formula & case & method & remark & activation energy along the proposed path, from the adsorbed reactant [eV] \\
\hline
Si$_3$H$_8$(ads) → SiH$_3$SiH$_2$(ads) + SiH$_3$(ads) on Mo$_3$Si(110) (Si termination, O precoverage 17.0 nm⁻²) & 1.35 nm² cell & r²SCAN+rVV10//rev-vdW-DF2 & the same calculation in rev-vdW-DF2 missed its lab check on clean surfaces' barriers; the surface itself rearranges; the layer rearranges into a lower form than its reference; an adsorbed state may be short-lived; it may split as it lands; the layer has a lower arrangement that the search missed; the program warned about an electronic state; counts from the reactant's rearranged layer; the top may be too high, as its layer is in a higher form than the reactant's; the search may have missed a lower arrangement of the layer; may include a further rebuilding of the surface; no saddle, and the path may rise further & 3.16 \\